Calculated properties

RPBE-D3//r2SCAN+rVV10 predicts that adsorbed SiF₂ on TMS-capped α-cristobalite SiO₂(101), 2.4 O-TMS/nm² and 2.4 OH/nm² (coverage 0.61 per nm², reacted: SiCH3F2 (with CH3 from the surface, on Si)) (remark: not checked against measurements; one of several forms of this termination; other products may be lower) has a reaction energy for chemisorption from the gas, with reaction at the surface (negative = exothermic) of -1.42 eV.